Crystal, Space group, System, Theory, Remark, Result
reaction Ir(MeCp)(cod)* → Ir(cyclo[CCH2CH2CHCHCH2CH2CH])(MeCp)* + H* on Ir(211) precovered with 7.7 CO per nm², -, "1.82 nm² cell, cod: 1,5-cyclooctadiene", rev-vdW-DF2, this method missed its lab check on clean surfaces' barriers; it binds differently on the clean surface, "energy of the transition state less that on the clean surface, both relative to the gas 3.76 eV"
bare monoclinic ZrO2(-111), -, "N atom (bonded to 2 C and Si) of intact adsorbed SiH(NMe2)3, coverage 0.75 per nm²", r2SCAN ΔSCF on r2SCAN+rVV10 geometries, not checked against measurements, core-level N 1s binding-energy shift (relative to N bonded to 2 C and Si in gaseous SiH(NMe2)3) -0.71 eV; initial-state part of the N 1s shift (relative to N bonded to 2 C and Si in gaseous SiH(NMe2)3) 0.26 eV; final-state (screening) part of the N 1s shift (relative to N bonded to 2 C and Si in gaseous SiH(NMe2)3) -0.97 eV
hydroxylated hexagonal La2O3(0001) (10.0 OH nm⁻²), -, "reaction O-TiCl3* + H2O → O-TiCl2(OH)* + HCl (co-reactant's ligand exchange; following O-H* + TiCl4 → O-TiCl3* + HCl; the grafted Ti is bonded to one O and two OH of the surface), 1.20 nm² slab cell", transition-state theory on rev-vdW-DF2//r2SCAN+rVV10, r2SCAN+rVV10 missed its lab check on barriers; the barrier may be largely the molecule's release from another site; the products lie above the transition state, "log10 of the rate constant of crossing the barrier in s⁻¹ (from the adsorbed state, 400 °C) 7.5"
"bare TiN(100) following sulfur adsorption, 16.8 × 10¹⁴ cm⁻² S added", -, lateral cell area of 0.71 nm², RPBE//r2SCAN+rVV10, "a rebuilt layer, which a real surface needn't reach; the slab may be too thin", work function 4.72 eV; change in work function from the unmodified surface 2.09 eV
pristine In0.5Ga0.5As(110), -, "C atom (bonded to O, and to Ga of the surface) of intact adsorbed CO, coverage = 0.69/nm2", r2SCAN ΔSCF on r2SCAN+rVV10 geometries, "its lab check passed, but had no case like this; the alloy is an ordered stand-in; less sure, as electrons probably drifted into a level that the hole pulls down", "core-level C 1s binding energy (from the vacuum level of the adsorbate-free surface, calibrated to one measured line) 292.14 eV"
amorphous SiO2 with 4.1 OH per nm², -, "band of the Si-O stretch of OH bonded to Si (mixed with the motion of the slab's own bonds; the lower in wavenumber of 2 such; 3 modes per cell), 1.5 nm² cell", PBEsol, "one small patch, and a learned potential made the glass", mean length of the stretching bonds 1.637 Å
monoclinic HfO2, "P21/c, no. 14", "N–vacancy defect pair (N_O–V_O), on O bonded to 4 Hf at 2.20 Å on average and O bonded to 3 Hf at 2.08 Å on average, magnetization 0 μB per cell at charge +1 and 1 μB per cell at charge 0", DD-r2SCAN, the host also self-traps holes; such values missed their lab check, emission width at 0 K (hole capture at charge 0) 0.51 eV
"C-substituted BAs (F-43m, B-site dopant fraction 6.25%, dopant concentration 2.3×10²¹ cm⁻³)", -, "periodically repeated neutral dopants, lattice constants fixed at the undoped r2SCAN values, no SOC", TASK on r2SCAN geometries, not checked against measurements; the band is ill-defined at some k-points, spectral weight kept by the unfolded band (at the Fermi surface) 68 %; share of the band on C (at the Fermi surface) 13 %; share of the band on the replaced atom before doping (at the Fermi surface) 2.8 %
AlCp adsorbed on Al/Cu-terminated η2-CuAl(001) (axes b < c < a), -, -, rev-vdW-DF2, -, zero-point energy change on adsorption 0.02 eV; net Bader charge on the adsorbate 0.06 e; work function change on adsorption (one adsorbate per 1.23 nm²) -0.09 eV; highest harmonic wavenumber of the adsorbate 3154 cm-1
c-In2O3, -, "Mg–Mo defect pair (Mg_In–Mo_In), charge +1, spin 1/2, on the In site with 6 O at a mean 2.18 Å and the In site with 6 O at a mean 2.19 Å, about C1 symmetry, nucleus: In with 6 O at 2.12 to 2.27 Å, 3.4 Å from the atom with the most spin", HSE06, the isotropic part lacks core polarization, principal ¹¹⁵In hyperfine value (smallest in size) 193 MHz; principal ¹¹⁵In hyperfine value (middle in size) 193 MHz; principal ¹¹⁵In hyperfine value (largest in size) 207 MHz
antipolar orthorhombic (Pbca) HfO2 with S on 6.25% of the anion sites, -, "σ = 0, Hf32O60S4 supercell", r2SCAN+rVV10, -, volume per cation site 34.07 Å³
RhAl, "Pm-3m, no. 221", "free-standing (111) slab, 0.43 nm thick,, thickness 5 atomic layers, two Al-terminated surfaces, T = 300 K, I ∥ [1-21]", r2SCAN, not checked against measurements, ballistic conductance per width 3.23 G₀/nm; ballistic conductance per cross-sectional area 0.583 ×10¹⁵ S/m²; ratio to the bulk's ballistic conductance per area 1.37; ratio to the bulk's conductivity (at the same constant relaxation time) 0.850
a-InGaZnO4 cooled at a rate of 270 × 10¹² K/s, -, "In atom (neighbours O at 2.06, 2.08, 2.12, 2.22, 2.41 and 2.44 Å; nearest metal Zn at 2.99 Å; 5.47 Å from the defect) at an O vacancy holding one H (charge 0; as H on metal; the missing O was bonded to 1 In, 1 Ga and 1 Zn; nearest metals Ga at 1.3 Å, Zn at 2.2 Å, In at 2.3 Å, In at 3.1 Å and Ga at 3.5 Å)", r2SCAN, a learned potential made the glass; it may ionize in a larger cell; this form is never the stable one in HSE06, net s spin on the atom (in its PAW sphere) 0.002 electrons; net p spin on the atom (in its PAW sphere) 0.000 electrons; net d spin on the atom (in its PAW sphere) 0.000 electrons
bare Ni(111), -, "ordered monolayer of the thiol C6H6S (R-SH → RS* + ½ H2, R = phenyl), 3.85 molecules per nm², 2 per cell", rev-vdW-DF2, "not checked against measurements; a ring has leant over, and binds through its carbons", "reaction energy per molecule (from the uncoated surface and the gas, negative if favourable) -2.00 eV; reaction energy per area (from the uncoated surface and the gas, negative if favourable) -7.7 eV/nm²"
the aqueous cleavage of the Si-Si bond of SiH3-SiH3 (a cluster model of silicon) by OH⁻, -, "1 further explicit water, etchant at 1 mol/L, associative path", PBE0-D3(BJ)/SMD//B3LYP-D4, "this method missed its lab check; with so few waters the separated reactants lie too high, so the etchant seems too reactive", "Gibbs energy of the reactant complex relative to the separated reactants (25 °C) 27.2 kJ/mol; Gibbs energy of the first transition state relative to the separated reactants (Si-O forms, 25 °C) 37.8 kJ/mol; Gibbs energy of the first intermediate relative to the separated reactants (adduct, 25 °C) 11.3 kJ/mol; Gibbs energy of the second transition state relative to the separated reactants (Si-Si breaks, 25 °C) 21.9 kJ/mol; Gibbs energy of the second intermediate relative to the separated reactants (with the bond broken and a new group on the center, 25 °C) -1.4 kJ/mol; Gibbs energy of the third transition state relative to the separated reactants (H transfer, 25 °C) -1.6 kJ/mol"
a 4-atom Pt cluster on monolayer MoSe2, -, unreacted with the surface, PBEsol, the same calculation in r2SCAN+rVV10 missed its lab check, energy of the heaped or upright form less the flat-lying form -1.34 eV
the aqueous cleavage of the Si-H bond of SiH(SiH3)F-H (a cluster model of silicon) by HF, -, "3 further explicit waters, etchant at 1 mol/L, associative path", r2SCAN-D4/SMD//B3LYP-D4, this method missed its lab check; the change with temperature is unreliable, "log10 of the Eyring rate per bond in s⁻¹ (80 °C, 1 mol/L of etchant) 5.7"
silicon nitride wet-etch step in which aqueous F⁻ with NH4⁺ breaks the Si-N bond of the model cluster Si(NHSiH3)(OH)2-NHSiH3, -, "3 more waters included explicitly, 1 mol dm⁻³ etchant with its components already associated, proceeds associatively", ωB97M-V/SMD//B3LYP-D4, this method missed its lab check; ωB97M-V's Si-N barriers are far below those from measured etch rates, gas-phase electronic part of the Gibbs energy barrier at 25 °C -62.9 kJ/mol; continuum solvation part of the Gibbs energy barrier at 25 °C 38.7 kJ/mol; zero-point part of the Gibbs energy barrier at 25 °C 6.1 kJ/mol; thermal enthalpy part of the Gibbs energy barrier at 25 °C -3.2 kJ/mol; entropic (-TΔS) part of the Gibbs energy barrier at 25 °C 62.9 kJ/mol
adsorbate-free Co(0001), -, "O atom (in CO; bonded to C) of reacted COS (split into CO (on Co) and S (on Co)), coverage = 1.19/nm2", RPBE ΔSCF on r2SCAN+rVV10 geometries, "its lab check passed, but had no case like this; other products may be lower", "core-level O 1s binding energy (from the Fermi level, calibrated to one measured line) 530.72 eV"
gaseous Co(SiH3)(CO)2, -, name: dicarbonyl(silyl)cobalt, G0W0@ωB97X-D3(BJ)//ωB97X-D3(BJ), not checked against measurements; a ground state's spin is unsure, "binding energy of occupied level 7 (counted from the highest, with levels of like energy grouped) 10.5 eV; binding energy of occupied level 8 (counted from the highest, with levels of like energy grouped) 10.8 eV; binding energy of occupied level 9 (counted from the highest, with levels of like energy grouped) 10.9 eV; binding energy of occupied level 10 (counted from the highest, with levels of like energy grouped) 10.9 eV; binding energy of occupied level 11 (counted from the highest, with levels of like energy grouped) 11.2 eV; binding energy of occupied level 12 (counted from the highest, with levels of like energy grouped) 11.3 eV"
SiH3 adsorbed on a (10-15) ruthenium surface already carrying 1.8 acetylacetonate groups per square nanometer, -, "1.69 nm² cell, acac: acetylacetonate", optB88-vdW//rev-vdW-DF2, the same calculation in rev-vdW-DF2 missed its lab check on clean surfaces, formation energy (against SiH4(g) and H2(g)) -2.52 eV
NbC, "Fm-3m, no. 225", "vacancy-mediated migration of Pd, substitutional on the C site, paired with V_C", optB86b-vdW on r2SCAN geometries, the same calculation in r2SCAN missed its lab check, activation energy of diffusion at a fixed vacancy concentration 3.02 eV
rutile SnO2, "P42/mnm, no. 136", "Al–Al defect pair (Al_Sn–Al_Sn), charge -1, spin 1/2, about Cs symmetry, nucleus: Sn with 6 O at 2.05 to 2.10 Å, 4.69 Å from the atom with the most spin, mean of 2 alike", DD-PBE0 on HSE06 geometries, -, net spin on the atom (in its Voronoi cell) 0.000 electrons
4H-SiC, -, "Al–Mg defect pair (Al_Si–Mg_Si), 4H polytype, charge -1, spin 1, on the hexagonal site of Si and the quasi-cubic site of Si, about Cs symmetry, nucleus: Si with 4 C at 1.85 to 1.89 Å, 3.84 Å from the atom with the most spin, mean of 2 alike", HSE06, the isotropic part lacks core polarization, principal ²⁹Si hyperfine value (smallest in size) 13.1 MHz; principal ²⁹Si hyperfine value (middle in size) 14.3 MHz; principal ²⁹Si hyperfine value (largest in size) 15.0 MHz